Computed values

| Crystal | Space group | Case | Theory | Remark | Result |
|---|---|---|---|---|---|
| missing O atom near the interface of a HfO₂ film on Ge(001) | - | 0.2 Å into the amorphous HfO2 from interface 2, the lower (001) face of Ge against HfO2, at a site bonded to 2 Ge + 1 Hf, Fermi level at the VBM of Ge, against O2 molecules | HSE06 | one site in one model; includes a wider rearrangement of the stack; the carrier is trapped on other atoms nearby; not checked against measurements | formation energy for a defect charge of +1 3.24 eV |
| reaction Ru(dmbd)(CO)3* → Ru(CH3C(CH)C(CH2)CH3)(CO)3* + H* on Ru(10-15) precovered with 1.2 dmbd per nm² | - | 1.69 nm² cell, dmbd: 2,3-dimethylbutadiene | rev-vdW-DF2 | this method missed its lab check on clean surfaces' barriers; an adsorbed state may be short-lived | energy barrier for the surface reaction from the adsorbed initial state 0.58 eV |
| the reactant complex of the gas-phase abstraction Rh(MeCp)(chd) + H → Rh(cyclo[CH2CHCHCHCHCH])(MeCp) + H2 | - | doublet; chd: 1,3-cyclohexadiene | r²SCAN-D4//ωB97X-D3(BJ) | not checked against measurements | ΔH(298 K) relative to separated reactants -119.0 kJ mol⁻¹ |
| migration of B atoms through the bulk tungsten lattice | - | - | PBEsol | the same calculation in r2SCAN missed its lab check | substitutional B energy relative to the most stable B site there 0.40 eV; relative energy of interstitial B, referenced to the most stable B state there 0.00 eV |
| α-cristobalite SiO₂ (101) with silanol number αOH = 4.9 nm⁻² (single silanols) | - | surface O atom (bonded to H and Si, and to Mn of the adsorbate; level with the adsorbate-free surface's top heavy atom) beside the adsorbed product of the step O-Mn(EtCp)* + H2O → O-Mn(OH)* + EtCpH (earlier: Mn(EtCp)2 binds at O-H and loses EtCp as EtCpH), coverage = 0.61/nm2 | r²SCAN ΔSCF on r²SCAN+rVV10 geometries | its lab check passed, but had no case like this; the product may have lower forms | O 1s core-level binding energy (CLBE, from the surface's pre-adsorption vacuum level, aligned to one measured peak) 539.64 eV; O 1s core-level shift with respect to the substrate line 1.67 eV; O 1s XPS shift due to initial-state effects, measured from the substrate's own peak 1.27 eV; core-hole screening contribution to the O 1s BE shift relative to the substrate signal 0.40 eV |
| gas-phase silylation Ru(CH₂CHCH₂)₂(1,5-C8H12) + Si₂H₆ → Ru(CH₂CHCH₂)(SiH₃)(1,5-C8H12) + SiH₃CH₂CHCH₂ | - | cod: 1,5-cyclooctadiene | transition-state theory with Eckart tunneling on ωB97M-V//ωB97X-D3(BJ) | not checked against measurements; part of the path wasn't followed, so the barrier may be higher; a far lower saddle may exist; another path may be far faster | decadic logarithm of the fraction of reactive collisions in the infinite-pressure limit at 100 °C -20.2; decadic logarithm of the fraction of reactive collisions in the infinite-pressure limit at 200 °C -17.0; decadic logarithm of the fraction of reactive collisions in the infinite-pressure limit at 300 °C -14.8; decadic logarithm of the fraction of reactive collisions in the infinite-pressure limit at 400 °C -13.3 |
| reaction Ir(EtCp)(cod)* → Ir(cyclo[CCH2CH2CHCHCH2CH2CH])(EtCp)* + H* on Ir(211) precovered with 7.7 O per nm² | - | 1.82 nm² cell, cod: 1,5-cyclooctadiene | harmonic transition-state theory on r²SCAN+rVV10//rev-vdW-DF2 | the same calculation in rev-vdW-DF2 missed its lab check on clean surfaces' barriers; the barrier may be too high, as the path starts above the reactants' lowest state; any barrier to entering the layer is left out; may be too fast, as any rise to the separated fragments isn't counted | log10 γ (reaction probability per gas-phase collision with the surface, no blocking by the layer, 300 °C) 0.0 |
| rutile SnO₂ | P4₂/mnm | Y_Sn defect, charge 0, spin 1/2, about Cs symmetry, nucleus: O with 2 Sn at 2.14 to 2.15 Å and 1 Y at 2.38 Å, with the most spin | DD-PBE0 on HSE06 geometries | - | ¹⁷O isotropic hyperfine coupling constant -49.2 MHz; axial component of the ¹⁷O hyperfine tensor, (A∥ − A_iso)/2 -129 MHz; ¹⁷O quadrupole coupling constant -13.9 MHz; N↑ − N↓ in the atom's Voronoi cell 0.876 electrons |
| bare Co(0001) substrate | - | ordered monolayer of the carboxylic acid C11H5F17O2 (R-COOH → RCOO* + ½ H2, R = 1H,1H,2H,2H-perfluorodecyl) | optB88-vdW on rev-vdW-DF2 geometries | not checked against measurements; a small difference, which magnifies errors | energy change per molecule added on taking the packing density from 2.72 to 3.17 per nm² (negative if energy is released) -3.1 eV; energy change per molecule added on taking the packing density from 3.17 to 3.81 per nm² (negative if energy is released) -2.5 eV |
| silicon nitride wet-etch step in which two HF molecules cleave the Si-N bond of the model cluster Si(NH₂)F₂-N(SiH₃)₂ in water | - | 3 extra explicit H2O, [preassociated etchant] = 1 M, associative mechanism | LC-ωPBE-D3(BJ)/SMD//B3LYP-D4 | this method missed its lab check | ΔG‡ of TS4 (Si–N bond scission) measured from the separated reactants at 25 °C -63.1 kJ mol⁻¹; ΔG(separated reactants → product complex) at 25 °C -107.4 kJ mol⁻¹ |
| hydroxylated monoclinic HfO2(001), with 7.6 bridging OH per nm² | - | band of the bend of OH bonded to two Hf (the 2nd highest in wavenumber of 5 such; one mode per cell) at the reacting site after the step O-H* + (O)2HfCl2* → (O)3HfCl* + HCl (earlier: HfCl4 binds at O-H and loses Cl as HCl, then the grafted group loses Cl as HCl to another O-H; one surface proton had also moved), 1.1 nm² cell | PBEsol | such values missed their lab check in r2SCAN+rVV10; the product may have lower forms | harmonic normal-mode frequency 1142 1/cm |
| amorphous Ga-Zn mixed oxide with a molar Ga-to-Zn ratio of 1:1 | - | O atom (of those within 4 Å) whose 1s level changes most at an O vacancy (charge 0) | HSE06 on r²SCAN geometries | such values missed their lab check; a learned potential made the glass; some sites include a lasting rearrangement of the glass | ¹⁷O quadrupole coupling constant magnitude C_Q averaged over the 4 sites where the ¹⁷O bonds to 3 Ga 5.74 MHz; unsigned ¹⁷O QCC (C_Q), avg. of the 6 O(1 Ga, 2 Zn) sites 5.17 MHz; unsigned ¹⁷O QCC (C_Q), avg. of the 5 O(1 Ga, 3 Zn) sites 2.98 MHz |
| CH₃CH₂OH on Mo(110) in the presence of preadsorbed EtCp (2.3 ligands/nm²) | - | slab area 1.75 × 10⁻¹⁴ cm² per cell | rev-vdW-DF2 | this method missed its lab check on clean surfaces; the clean surface's cell may differ in width; it binds differently on the clean surface | ΔE_ads relative to the clean surface (positive = weaker adsorption) 0.45 eV |
| AlN | - | Nᵢ defect, charge 0, Cs symmetry, atom: the defect's N, with 1 N and 3 Al as neighbours | r2SCAN | - | on-site IFC along the stiffest principal axis (rest of the lattice fixed) 40.8 eV/Å²; on-site force constant along the intermediate principal axis (all other atoms fixed) 25.2 eV/Å²; on-site force constant along the softest direction (all other atoms fixed) 9.77 eV/Å² |
| amorphous In-Zn mixed oxide with a molar In-to-Zn ratio of 1:2 | - | H atom (of a hydroxyl; nearest O at 0.987 and 1.75 Å; its O has Zn at 1.99 Å (which has 4 O), Zn at 2.00 Å (4 O), Zn at 2.15 Å (4 O)) at interstitial H (charge +1; as a hydroxyl; nearest metals Zn at 2.3 Å, Zn at 2.5 Å, Zn at 2.5 Å, In at 2.6 Å and Zn at 2.7 Å) | LAK on r²SCAN geometries | such values missed their lab check, which had only other elements; a learned potential made the glass | NQCC C_Q for ²H 0.224 MHz; electric-field-gradient (EFG) asymmetry η 0.04 |
| a-InGaZnO₄ (cooling rate 3 K/ps) | - | Zn atom (bonded to 4 O; 2.07 Å from the defect) at an O vacancy (charge +2; the missing O was bonded to 1 Ga and 2 Zn; nearest metals Zn at 2.1 Å, Ga at 2.1 Å, Zn at 2.9 Å, In at 2.9 Å and Ga at 3.1 Å) | LAK on r²SCAN geometries | such values missed their lab check; a learned potential made the glass; includes a lasting rearrangement of the glass | zinc-67 quadrupolar coupling C_Q 17.9 MHz |